DFT results

At the PBEsol level, MnFe2Al2In (space group I4/mmm) (remark: doubtful: the cell and its end members may not have kept one structure) shows an energy relative to the composition-weighted average of MnFe2Al3 and MnFe2In3 in their P4/mmm forms of 56.47 meV atom⁻¹.